Calculated properties

Formula; Symmetry; Case; Theory; Remark; Result
orthorhombic LaInHgS3; Cmcm; under uniaxial strain of -0.5% in the [100] direction; DFT (r2SCAN); -; "harmonic mean of the directional hole effective masses 0.496 m_0; total energy per atom referenced to zero strain 0.076 meV/atom; uniaxial stress σ (positive in tension) -0.153 GPa"
triclinic Y4N2STeSe; P-1; P-1 configuration, 80% heteroatomic pairs; hybrid DFT (HSE06); -; V/N 23.0 Å³ per atom
tetragonal Sr2Au3AlGe4; P-4m2; -; DFT (LDA); doubtful: it includes the strain energy of another functional's geometry; formation energy per atom -0.56 eV/atom
monoclinic La3Sn4Ge2; C2/m; with the lattice vectors of La3Al4Ge2; MACE-MPA-0 (machine-learned potential); -; bulk elastic modulus 97 GPa
trigonal BaSrZn6In; P-3m1; P-3m1 configuration, 0% heteroatomic pairs; hybrid DFT (HSE06); -; density of states within about 0.4 eV of the Fermi energy 0.401 states/eV per atom
tetragonal NaZnSb (sodium zinc antimonide); P4/nmm; (001)-plane biaxial strain: -1.5%; DFT (r2SCAN); -; lattice strain Δd/d0 of the (001) planes 1.215 %
orthorhombic TaNbWMo; Cmmm; -; DFT (LDA); -; computed electronic band gap 0.00 eV
monoclinic W3MoSe4Te4; Cm; under uniaxial strain of +2% in the [100] direction, other dimensions fixed; rev-vdW-DF2; -; "total energy per atom referenced to zero strain 0.989 meV/atom; uniaxial stress σ (positive in tension) 0.733 GPa"
monoclinic CoNi5; P2/m; (100)-plane biaxial strain: +0.5%; DFT-PBEsol; -; "longest Co bond length in the first coordination shell 2.455 Å; lattice strain Δd/d0 of the (100) planes -0.372 %"
Mg4CdSe2Te3; R3m; -; PET-OMat-S (machine-learned potential); -; minimum optical phonon frequency ω_min at the Γ point (imaginary modes negative) 24.25 cm-1
rhombohedral SrPdCl6; R-3; -; DD-PBE0; -; computed electronic band gap 3.11 eV
orthorhombic Nb2WHfO8; Cmmm; with the lattice vectors of Nb2WTiO8; r²SCAN+D3(BJ); -; density of states within about 0.4 eV of the Fermi energy 0.425 states/eV per atom
trigonal ScSiSe3; P-31m; -; SCAN+rVV10; -; harmonic mean of the directional hole effective masses 1.585 m_0
tetragonal V2RhPd; P4/mmm; -; DFT-PBEsol; -; V/N 13.4 Å³ per atom
PtCo3Al4; P4/mmm; -0.75% uniaxial strain along [110]; DFT-PBEsol; -; "density of states within about 0.2 eV of the Fermi energy 0.323 states/eV per atom; total energy per atom referenced to zero strain 0.523 meV/atom; uniaxial stress σ (positive in tension) -1.959 GPa"
TaPd2Ni; I4/mmm; -; EAM (force field); doubtful: it relaxed to a cell whose proportions differ from the given one's by over 8%; minimum optical phonon frequency ω_min at the Γ point (imaginary modes negative) 108.5 cm-1
trigonal HfV2SSe5; P3m1; -; rev-vdW-DF2; -; V/N 21.0 Å³ per atom
rhombohedral SrAl2ZrO6; R32; -; DFT-PBEsol; -; V/N 10.2 Å³ per atom
monoclinic In2Ga2P2AsSb; C2; -; DFT (r2SCAN); -; "lattice parameter a 8.300 Å; b-axis lattice constant 11.82 Å; c lattice constant 5.879 Å; ρ 5.094 g/cm3; mean distance to the closest neighbouring atom 2.478 Å; interaxial angle β in the conventional cell 134.8 degrees"
rhombohedral Co4CuAl5; R-3m; (0001)-plane biaxial strain: +3%; DFT-PBEsol; -; "density of states within about 0.2 eV of the Fermi energy 0.602 states/eV per atom; total energy per atom referenced to zero strain 24.77 meV/atom; mean in-plane stress (negative in compression) 10.83 GPa"
hexagonal ZrZn2Ga; P6_3/mmc; -; PET-MAD-S 1.6 (machine-learned potential); without LO-TO splitting; highest-frequency Γ mode without LO–TO splitting 221 cm-1
CoNi2Ga; P4/mmm; -3% biaxial strain in the (001) plane; PBEsol+DMFT; -; "largest screened d-shell local moment in the paramagnetic phase 0.843 μB; largest instantaneous d-shell moment m_inst 1.560 μB; mass enhancement m*/m 2.149"
rhombohedral SnGe4S3Te2; R3m; -; TPSS; -; CBM effective mass 0.28 m_0
vacancy-ordered double perovskite cesium hexachloroplatinate; Fm-3m; under uniaxial strain of +1.6% in the [110] direction, other dimensions fixed; DFT-PBEsol; -; "mean distance to the closest neighbouring atom 2.610 Å; minimum distance from Pt to its nearest neighbors 2.323 Å; longest Pt bond length in the first coordination shell 2.323 Å"